{"formula": "CoZrF6", "sg": "R-3m", "case": "(01-12) surface, ending in half a plane of F over CoZrF4, from the bulk band edges", "xc": "r²SCAN+U", "ionization potential [eV]": 8.04}
{"formula": "monoclinic KNiGa2(PO4)3·2H2O", "sg": "C2/c", "case": "(001) surface plane, O termination above half a layer of H and OH, from the bulk band edges", "xc": "r²SCAN+U", "electron affinity [eV]": 3.30}
{"formula": "cubic Sr2Si", "sg": "Fm-3m", "case": "(331) surface plane, Sr termination above Si, from the bulk band edges", "xc": "HSE06 hybrid DFT", "ionization potential [eV]": 3.12}
{"formula": "CdSn0.65Si0.35As2", "sg": "I-42d", "case": "random alloy", "xc": "r²SCAN+rVV10", "energy of formation [eV per atom]": -0.17}